[DD-PBE0 on HSE06 geometries] GaN, point defect W_i, charge +2, spin 1, about Cs symmetry, nucleus: Ga with 4 N at 1.91 to 2.00 Å, 2.86 Å from the atom with the most spin (remark: the sign means little, as η is near 1): quadrupole coupling eQVzz/h of ⁶⁹Ga = -23.3 MHz